DFT results

| Compound | Space group | System | Method | Calculated widest band gap in the vicinity of the Fermi level [eV] | Calculated gap between the highest occupied and lowest unoccupied levels [eV] | expt. |
|---|---|---|---|---|---|---|
| BN | No. 36 | C_N, doped at 1 in 16, biaxially strained by +1.6% in the (11-20) plane | TPSS | 4.632 | 0.000 | undoped BN (h-BN, P63/mmc): band gap 6.1 eV |